trigonal Te₂Zr (space group P3̄m1) was studied in r2SCAN+rVV10, where its bulk modulus equals 27 GPa. trigonal AgCl₂Na (space group P3̄m1) ((0001) biaxial strain, ε∥ = -2.25%, ε⊥ = 0) was studied in GLLB-SC, where its electron band mass equals 0.46 m₀.